| formula | case | method | highest force resisting detachment of SiF from the surface [eV/Å] | Δz(SiF) at peak force [angstrom] | ejection angle from the surface normal as the SiF clears the surface [degrees] | lateral center-of-mass kinetic energy of SiF upon detachment from the surface [eV] | rovibrational kinetic energy of SiF as it clears the surface [eV] | slab kinetic energy as SiF clears the surface [eV] |
|---|---|---|---|---|---|---|---|---|
| Si(111), with one F on each top Si atom | recoil ejection of SiF from the surface, kick along the outward normal to the group SiF as a whole, which has 3 Si-Si bonds to the surface and whose Si lies 1.61 Å below the highest atom, 1.15 nm² cell at 0 K, one trajectory after a recoil of 7.628 eV | r²SCAN molecular dynamics | 4.64 | 1.11 | 1 | 0.00 | 0.03 | 0.56 |